Computed values

We ran DFT-HSE06 on a (10-11)-oriented surface of rhombohedral Nb2 Ni6 Ta5 [No. 166] (12.5-Å-thick slab) and found that its mean density of states in a window of roughly ±0.2 eV centred on EF is 0.706 states/eV per atom. We ran DFT-PBEsol on Lu substituting for Sc in La3Sc2Ge3 [P63/mcm] (1 in 8) and found that its substitution energy is 0.0 eV. When a neutral O interstitial in Ag3GaBi3S8 [R-3m] (30-atom cell) is calculated with DFT-r2SCAN, the largest displacement of a host atom is 0.551 Å. We ran DFT-r2SCAN on a B dopant on a C site (B_C) (next to 2 Nb and 2 Si) in monoclinic C3 Nb1 Si2 [No. 8] (substitution level 1/15) and found that its mean density of states in a window of roughly ±0.4 eV centred on EF is 0.274 states/eV per atom.